Simulation summary

PdAgC$_2$ [P6$_3$/mmc]; GGA-PBEsol; cell volume per atom: 12 Å3/atom